Calculated properties

When HCHO(ads) → HCO(ads) + H(ads) on Ru(0001) at a C2H5 precoverage of 5.9 nm⁻² (cell cross-section 1.02 nm^2) is calculated with optB88-vdW//rev-vdW-DF2 (remark: the same calculation in rev-vdW-DF2 missed its lab check on clean surfaces' barriers; the layer rearranges into a higher form than its reference, and a lower one may exist; an adsorbed state may be short-lived), the reverse reaction barrier with respect to separately adsorbed products is 0.47 eV.